Simulation summary

tetragonal ordered NaBr<sub>0.2</sub>I<sub>0.8</sub> (I4/mmm, tetragonal) by hybrid DFT (HSE06) => calculated minimum vertical band gap 4.647 eV
monoclinic Ca<sub>2</sub>NbN<sub>3</sub> (C2/c, monoclinic) by DFT (PBEsol) => calculated minimum vertical band gap 1.447 eV
thenardite-type Cd<sub>2</sub>SiO<sub>4</sub> (001), t<sub>film</sub> = 14.8 Å by hybrid DFT (HSE06) => calculated minimum vertical band gap 2.920 eV
monoclinic Ga<sub>6</sub>Te<sub>5</sub>Se (Cm, monoclinic), two-dimensional crystal, 1L by rVV10 => calculated minimum vertical band gap 1.245 eV
ZnBi2O6 (P-31m), (11-20) surface, 10.9 Å film by DFT (r2SCAN) => calculated minimum vertical band gap 0.966 eV; vs experimental value: ZnBi2O6 (P42/mnm): band gap = 1.8 eV (approximate, n-type conductor)
rhombohedral BiScTe<sub>3</sub> (R3m, rhombohedral), two-dimensional crystal, 1L by r2SCAN+D3(BJ) => calculated minimum vertical band gap 0.767 eV
tetragonal Rh<sub>2</sub>MoO<sub>6</sub> (001) (P4<sub>2</sub>/mnm, tetragonal), t<sub>film</sub> = 13.5 Å by hybrid DFT (HSE06) (remark: doubtful) => calculated minimum vertical band gap 0.693 eV
monoclinic LiMgCl<sub>2</sub>Br (010) (P2<sub>1</sub>/m, monoclinic), t<sub>film</sub> = 7.5 Å by hybrid DFT (HSE06) => calculated minimum vertical band gap 6.263 eV
NaGaO2 (Pna21), (010) surface, 3.6 Å film by DFT (r2SCAN) => calculated minimum vertical band gap 2.727 eV
orthorhombic AuHS (Aem2, orthorhombic) by HSE12 => calculated minimum vertical band gap 3.441 eV
orthorhombic ZrSSe (Pnma, orthorhombic) by DFT (PBEsol) => calculated minimum vertical band gap 0.636 eV
HgB2C8N8 (P-3m1) by HSE12+SOC => calculated minimum vertical band gap 6.946 eV